r2SCAN+rVV10 gives ZnEt2 adsorbed on GaN(0001), with H on three in four of the top Ga atoms (coverage 0.95 per nm², reacted: split into ZnC2H5 (on H) and C2H5 (on Ga), 1 Zn-C bond opened) (remark: not checked against measurements; the slab has an unscreened polarization field; other products may be lower) a reactive adsorption energy from the gas (negative if exothermic) of -2.28 eV. RPBE-D3//r2SCAN+rVV10 gives HfCp(NMe2)3 adsorbed on hydroxylated β-Ga2O3(010), with 5.8 terminal OH and 5.8 bridging OH per nm² (coverage 0.73 per nm², reacted: HfC11H25N3 (with H2 from the surface, on O)) (remark: not checked against measurements; other products may be lower) a reactive adsorption energy from the gas (negative if exothermic) of -2.47 eV.